crystal	symmetry	theory	offset of the smallest direct gap above the band gap calculated with PBEsol-1/2 [eV]
Cs8Ga27Sb19	R3	PBEsol-1/2	0.00
AlGe8As	R3m	PBEsol-1/2	0.04